* O-modified Al(111) (14.5 O nm⁻² added to the bare surface), recoil ejection of O from the surface, kick along the outward normal to the O atom, which has 3 O-Al bonds to the surface and is outermost, 0.83 nm² cell at 0 K, one trajectory after a recoil of 11.43 eV: r2SCAN molecular dynamics sphere-integrated magnetic moment on the O after 4.69 fs 0.00 μB, sphere-integrated magnetic moment on the O after 10.04 fs 0.00 μB, sphere-integrated magnetic moment on the O after 15.58 fs 0.58 μB, sphere-integrated magnetic moment on the O after 24.03 fs 1.02 μB, sphere-integrated magnetic moment on the O after 34.04 fs 1.18 μB, sphere-integrated magnetic moment on the O after 43.59 fs 1.28 μB
* O-modified Ru(10-10) (6.5 O nm⁻² added to the bare surface), recoil ejection of O from the surface, kick along the outward normal to the O atom, which has 3 O-Ru bonds to the surface and is outermost, 0.92 nm² cell at 0 K, one trajectory after a recoil of 6.101 eV: r2SCAN molecular dynamics sphere-integrated magnetic moment on the O after 6.56 fs 0.00 μB, sphere-integrated magnetic moment on the O after 14.88 fs 0.92 μB, sphere-integrated magnetic moment on the O after 25.95 fs 1.18 μB, sphere-integrated magnetic moment on the O after 39.97 fs 1.33 μB, sphere-integrated magnetic moment on the O after 62.83 fs 1.43 μB